Computed values

With PBE+D3(BJ), we obtain for a 2D sheet of TaSSe [P2₁/m] (3-layer stack) a cleavage energy of 0.56 J/m2.
Calculations on a sheet of Zr3S4Se2 [C2/m] (2 layers) with PBE+D3(BJ) yield a cleavage energy of 0.43 J/m2.
With rev-vdW-DF2, we obtain for a 2D sheet of vulcanite copper monotelluride (2-layer stack) (remark: doubtful) a cleavage energy of 0.41 J/m2.
Calculations on a 2D sheet of TiS₂ (titanium disulfide) [P-3m1] (1 monolayer) with LDA yield a cleavage energy of 0.37 J/m2.